First-principles data

When a substitutional F impurity at the O site (F_O) in quartz-type germanium oxide (charge -1, atom: O with 2 Ge at 1.73 to 1.86 Å, 2.7 Å from the defect) is calculated with HSE06 ΔSCF on r2SCAN geometries (remark: such values missed their lab check), the O 1s BE shift vs. pristine crystal is -1.67 eV.

When the band of the bend of OH bonded to two Zn (the highest in wavenumber of 3 such; one mode per cell) on amorphous InGaZnO4 with 6.9 OH per nm² (1.2 nm² cell) is calculated with PBEsol (remark: not checked against measurements; one small patch, and a learned potential made the glass; rough, from few k-points), the total in-plane IR intensity per cell (both components added) is 140 km/mol.

We ran a collision-limit estimate on ωB97M(2)//PBE0-D3(BJ) on the gas-phase reaction SnF4(OMe2) → SnF4 + Me2O (remark: not checked against measurements) and found that its log10 k∞ (s⁻¹), upper bound, 200 °C is 8.0, its log10 k∞ (s⁻¹), upper bound, 300 °C is 9.6 and its log10 k∞ (s⁻¹), upper bound, 400 °C is 10.8.

When C on N's site next to a vacancy of N in Si2N2O (Cmc21) (charge +3, spin 1/2, about C1 symmetry, nucleus: Si with 1 O at 1.61 Å, 2 N at 1.71 to 1.72 Å and 1 C at 1.81 Å, 1.81 Å from the atom with the most spin) is calculated with r2SCAN on HSE06 geometries, the ∫(ρ↑ − ρ↓) dV over the atom's Voronoi cell is 0.004 electrons.